First-principles data

crystal, symmetry, theory, remark, energy of mixing from KH and NaH in the Fm-3m structure [meV/atom]
cubic ordered K₀.₇₅Na₀.₂₅H, Pm3̄m, CHGNet 0.3.0 (machine-learned potential), doubtful: the cell and its end members may not have kept one structure, 22.39